First-principles data

Calculations on Al<sub>2</sub>Y<sub>6</sub>N in No. 225 with DFT-r2SCAN yield a real part of the dielectric function at 633 nm of -4.9 and an imaginary part of the dielectric function at 633 nm of 20.

Calculations on Ba2YIrO6 in Fm-3m with DFT-r2SCAN yield a real part of the dielectric function at 633 nm of 5.3 and an imaginary part of the dielectric function at 633 nm of 0.38.

Calculations on IrBa<sub>3</sub>Cl<sub>2</sub> in No. 12 with r²SCAN+rVV10 yield a real part of the dielectric function at 633 nm of 9.1 and an imaginary part of the dielectric function at 633 nm of 2.4.

With DFT-r2SCAN, we obtain for ScZrZn in Cmcm a real part of the dielectric function at 633 nm of -6.4 and an imaginary part of the dielectric function at 633 nm of 16.

With DFT-r2SCAN, we obtain for Ag<sub>2</sub>NiLa in No. 63 a real part of the dielectric function at 633 nm of -0.28 and an imaginary part of the dielectric function at 633 nm of 18.

With DFT-r2SCAN, we obtain for Al<sub>4</sub>Ni<sub>5</sub>Mg in No. 123 a real part of the dielectric function at 633 nm of -1.2 and an imaginary part of the dielectric function at 633 nm of 8.1.

With DFT-r2SCAN, we obtain for Mg<sub>2</sub>LaCaGe<sub>2</sub> in No. 164 a real part of the dielectric function at 633 nm of 7.8 and an imaginary part of the dielectric function at 633 nm of 16.

Calculations on NiHf<sub>6</sub>Si<sub>2</sub> in No. 189 with DFT-r2SCAN yield a real part of the dielectric function at 633 nm of -0.58 and an imaginary part of the dielectric function at 633 nm of 22.

With DFT-r2SCAN, we obtain for Pt<sub>4</sub>Rh<sub>3</sub>Ni in No. 139 a real part of the dielectric function at 633 nm of -24 and an imaginary part of the dielectric function at 633 nm of 28.

Calculations on BiSnNb<sub>6</sub> in No. 200 with DFT-r2SCAN yield a real part of the dielectric function at 633 nm of 2.3 and an imaginary part of the dielectric function at 633 nm of 27.

With DFT-r2SCAN, we obtain for AuBa<sub>3</sub> in No. 123 a real part of the dielectric function at 633 nm of -5.2 and an imaginary part of the dielectric function at 633 nm of 12.

With DFT-r2SCAN, we obtain for Rh<sub>4</sub>Mn<sub>3</sub>Nb in No. 123 a real part of the dielectric function at 633 nm of 0.31 and an imaginary part of the dielectric function at 633 nm of 27.

Calculations on CrFe4Ir in F-43m with DFT-r2SCAN yield a real part of the dielectric function at 633 nm of -2.8 and an imaginary part of the dielectric function at 633 nm of 23.

With DFT-r2SCAN, we obtain for AlMnCr<sub>4</sub> in No. 123 a real part of the dielectric function at 633 nm of 9.5 and an imaginary part of the dielectric function at 633 nm of 19.

With r²SCAN+rVV10, we obtain for Np<sub>2</sub>KSe<sub>6</sub> in No. 71 a real part of the dielectric function at 633 nm of 6.9 and an imaginary part of the dielectric function at 633 nm of 2.1.

With DFT-r2SCAN, we obtain for Pt<sub>5</sub>Fe<sub>4</sub> in No. 139 a real part of the dielectric function at 633 nm of -5.6 and an imaginary part of the dielectric function at 633 nm of 33.